First-principles data

With DFT-HSE06, we obtain for the vacancy-zirconium pair (V_O–Zr_Hf) in monoclinic HfO2 (O site surrounded by 4 Hf atoms averaging 2.20 Å away, m_tot(q = +1) = 1 μB, m_tot(q = 0) = 0 μB, q = +1 not in its ground-state configuration) (remark: such values missed their lab check) a relaxation energy (charge +1, from the geometry of charge 0) of 0.97 eV, a Huang Rhys factor (charge +1, from the geometry of charge 0) of 29, an effective phonon energy (charge +1, along the +1/0 configuration coordinate) of 27 meV, a relaxation energy (charge 0, from the geometry of charge +1) of 0.97 eV, a Huang Rhys factor (charge 0, from the geometry of charge +1) of 28 and an effective phonon energy (charge 0, along the +1/0 configuration coordinate) of 28 meV.